Simulation summary

With PBEsol, we obtain for a film, in (100) orientation, of vanadium dioxide (approx. thickness 11 Å, S instead of the outermost O) a work function of 5.8 eV.
With PBE, we obtain for the (010) facet of Ge2MoSi2W (Cmmm, orthorhombic) (film thickness 16.2 Å) a work function of 4.3 eV.
With PBE, we obtain for the (110) facet of C11b CuHf2 (film thickness 11.0 Å) a work function of 4.0 eV.
Calculations on the (001) facet of titanium nitride (film thickness 6.4 Å) with PBE yield a work function of 2.9 eV. Measurements on TiN (Fm-3m) find a work function of 3.74 eV.